thermal ALD of Mo on Mo(110) from MoCp(CO)2(NO), then O3, then H2, doses: 10 Pa for 2 s then 100 Pa for 10 s then 100 Pa for 10 s, with 5 s purges
functional: a mean-field microkinetic model on RPBE//rev-vdW-DF2 (worse than guessing on published processes)
remark: this model missed its lab check; the model has no sink for the precursor's carbon, so any that stays limits growth; saturation is unsure, as dense layers rebuild the surface; self-limited growth
net Mo growth per cycle (400 °C): 1.7 atoms/nm²